DFT results

We ran evGW@r2SCAN on CuBC4N4 (No. 215) (-2.4% biaxial strain parallel to (001), zero out-of-plane strain) and found that its calculated smallest valence-to-conduction band gap at the same k-point is 6.502 eV. We ran HSE06@PBE on Rb2PtF6 (Fm-3m) and found that its calculated smallest valence-to-conduction band gap at the same k-point is 4.892 eV.